Calculated properties

At the DFT-r2SCAN level, KYb(CO3)2 (C2/c) shows a minimum C–O interatomic distance of 1.26 Å, a minimum Yb–O interatomic distance of 2.25 Å and a minimum K–O interatomic distance of 2.75 Å. At the DFT-r2SCAN level, Ti$_{6}$CN$_{5}$ (C2/m) shows a minimum Ti–C interatomic distance of 2.08 Å and a minimum Ti–N interatomic distance of 2.11 Å. At the DFT-r2SCAN level, Zr3TiO8 (I-42m) shows a minimum Ti–O interatomic distance of 1.85 Å and a minimum Zr–O interatomic distance of 2.05 Å. At the DFT-r2SCAN level, Pr$_{2}$Ta$_{2}$O$_{7}$Cl$_{2}$ (C2/m) shows a minimum Ta–O interatomic distance of 1.91 Å, a minimum Pr–O interatomic distance of 2.44 Å and a minimum Pr–Cl interatomic distance of 2.88 Å.